DFT results

When IrFeSrAs2 [No. 119] is calculated with r²SCAN, the mean Bader effective charge Q_B of Sr is 1.43 e, the mean Bader effective charge Q_B of Fe is 0.63 e, the mean Bader effective charge Q_B of Ir is -0.73 e and the mean Bader effective charge Q_B of As is -0.67 e.
We ran r2SCAN+U on Ag6MgMo10O33 [P1] and found that its mean Bader effective charge Q_B of Ag is 0.79 e, its mean Bader effective charge Q_B of Mg is 1.76 e, its mean Bader effective charge Q_B of Mo is 2.77 e and its mean Bader effective charge Q_B of O is -1.04 e.
We ran r²SCAN on AgPd7P2 [No. 139] and found that its mean Bader effective charge Q_B of Pd is -0.04 e, its mean Bader effective charge Q_B of Ag is 0.13 e and its mean Bader effective charge Q_B of P is 0.07 e.
When C22H28N2O2S2 [No. 5] is calculated with r2SCAN+rVV10, the mean Bader effective charge Q_B of C is 0.15 e, the mean Bader effective charge Q_B of H is 0.04 e, the mean Bader effective charge Q_B of O is -1.11 e, the mean Bader effective charge Q_B of N is -1.06 e and the mean Bader effective charge Q_B of S is -0.06 e.
We ran r²SCAN on UPaKO6 [No. 74] and found that its mean Bader effective charge Q_B of K is 0.93 e, its mean Bader effective charge Q_B of Pa is 3.00 e, its mean Bader effective charge Q_B of U is 3.04 e and its mean Bader effective charge Q_B of O is -1.16 e.
We ran r2SCAN+rVV10 on CdHg2Se2S [No. 36] and found that its mean Bader effective charge Q_B of Hg is 0.48 e, its mean Bader effective charge Q_B of Cd is 0.87 e, its mean Bader effective charge Q_B of Se is -0.54 e and its mean Bader effective charge Q_B of S is -0.76 e.
We ran r²SCAN on Ni5SrP3 [No. 63] and found that its mean Bader effective charge Q_B of Sr is 1.39 e, its mean Bader effective charge Q_B of Ni is 0.09 e and its mean Bader effective charge Q_B of P is -0.61 e.
When PtBaNa2H8 [No. 164] is calculated with r²SCAN, the mean Bader effective charge Q_B of Na is 0.84 e, the mean Bader effective charge Q_B of Ba is 1.53 e, the mean Bader effective charge Q_B of Pt is 0.01 e and the mean Bader effective charge Q_B of H is -0.40 e.
When MnSO4 [C2/c] is calculated with r2SCAN+U, the mean Bader effective charge Q_B of Mn is 1.62 e, the mean Bader effective charge Q_B of S is 4.08 e and the mean Bader effective charge Q_B of O is -1.43 e.
We ran r²SCAN on Ga2ZnMgSr [No. 119] and found that its mean Bader effective charge Q_B of Sr is 1.35 e, its mean Bader effective charge Q_B of Mg is 1.44 e, its mean Bader effective charge Q_B of Zn is -0.39 e and its mean Bader effective charge Q_B of Ga is -1.20 e.
We ran r²SCAN on Ir3SrP2 [No. 12] and found that its mean Bader effective charge Q_B of Sr is 1.37 e, its mean Bader effective charge Q_B of Ir is -0.35 e and its mean Bader effective charge Q_B of P is -0.15 e.
We ran r2SCAN+U on CaMnO2 [Fd-3m] and found that its mean Bader effective charge Q_B of Ca is 1.51 e, its mean Bader effective charge Q_B of Mn is 1.47 e and its mean Bader effective charge Q_B of O is -1.49 e.
We ran r²SCAN on thorium hexaboride (ThB6) [No. 221] and found that its mean Bader effective charge Q_B of Th is 2.06 e and its mean Bader effective charge Q_B of B is -0.34 e.
When RhMnTiHf [No. 99] is calculated with r²SCAN, the mean Bader effective charge Q_B of Hf is 1.34 e, the mean Bader effective charge Q_B of Ti is 1.31 e, the mean Bader effective charge Q_B of Mn is -1.14 e and the mean Bader effective charge Q_B of Rh is -1.51 e.
We ran r²SCAN on BiY2O5 [No. 14] and found that its mean Bader effective charge Q_B of Y is 2.25 e, its mean Bader effective charge Q_B of Bi is 2.11 e and its mean Bader effective charge Q_B of O is -1.32 e.
When Pd9CrHf2 [No. 123] is calculated with r²SCAN, the mean Bader effective charge Q_B of Hf is 1.85 e, the mean Bader effective charge Q_B of Cr is 0.96 e and the mean Bader effective charge Q_B of Pd is -0.52 e.
We ran r²SCAN on BiFeSc4 [No. 15] and found that its mean Bader effective charge Q_B of Sc is 1.16 e, its mean Bader effective charge Q_B of Fe is -2.57 e and its mean Bader effective charge Q_B of Bi is -2.09 e.
We ran r2SCAN+rVV10 on Cs2HgIBr3 [P21/m] and found that its mean Bader effective charge Q_B of Cs is 0.85 e, its mean Bader effective charge Q_B of Hg is 0.56 e, its mean Bader effective charge Q_B of I is -0.45 e and its mean Bader effective charge Q_B of Br is -0.60 e.
When Sn3Cu2Ca3 [No. 12] is calculated with r²SCAN, the mean Bader effective charge Q_B of Ca is 1.35 e, the mean Bader effective charge Q_B of Cu is -0.57 e and the mean Bader effective charge Q_B of Sn is -0.97 e.
We ran r²SCAN on La2Cr3Si4 [P21/c] and found that its mean Bader effective charge Q_B of La is 1.46 e, its mean Bader effective charge Q_B of Cr is 0.49 e and its mean Bader effective charge Q_B of Si is -1.10 e.
We ran r²SCAN on Cd2Ag4Ac [No. 139] and found that its mean Bader effective charge Q_B of Ac is 1.68 e, its mean Bader effective charge Q_B of Ag is -0.48 e and its mean Bader effective charge Q_B of Cd is 0.12 e.
When Au2PdSb4 [No. 12] is calculated with r²SCAN, the mean Bader effective charge Q_B of Pd is -0.39 e, the mean Bader effective charge Q_B of Au is -0.59 e and the mean Bader effective charge Q_B of Sb is 0.39 e.
We ran r²SCAN on Zn5Zr6Mg [No. 71] and found that its mean Bader effective charge Q_B of Mg is 1.38 e, its mean Bader effective charge Q_B of Zr is 0.89 e and its mean Bader effective charge Q_B of Zn is -1.35 e.
When Au7GaSn2Sb2 [I4/mmm] is calculated with r²SCAN, the mean Bader effective charge Q_B of Au is -0.46 e, the mean Bader effective charge Q_B of Ga is 0.67 e, the mean Bader effective charge Q_B of Sn is 0.77 e and the mean Bader effective charge Q_B of Sb is 0.50 e.